Task: estimate the RPBE//rev-vdW-DF2 result for the (111) face of titanium disilicide (Fddd, no. 70) (outer planes as cut: Si/Si/Ti/Ti at depths of 0.0/0.9/1.3/2.2 Å, axes: 4.8 × 8.3 × 8.5 Å) (remark: not checked against measurements).
Answer: work function 4.4 eV
Experiment gives TiSi2 (Fddd) a work function of 3.95 eV.

Q: What does r2SCAN+rVV10 on rescaled PBEsol geometries give for the (734) face of molybdenum (Im-3m, no. 229) (vicinal to (211), no surface reconstruction) (remark: not checked against measurements)?
A: The work function is 4.2 eV.
In experiments on Mo (Im-3m), the work function is 4.53 eV (one particular crystal face).